Calculated properties

PBEsol gives the Ir-Ni-Cu-Au compound Ir2Ni10CuAu3 (No. 47) an energy of mixing from IrNi5Cu2 and IrNi5Au2 in the Immm structure of 4.444 meV/atom.